Computed values

crystal  space group  case  method  CBM depth below vacuum [eV]
ordered Cd0.2Zn0.8Se0.8Te0.2  I-4m2, #119  (100) face, thickness t = 6.2 Å  r²SCAN  3.71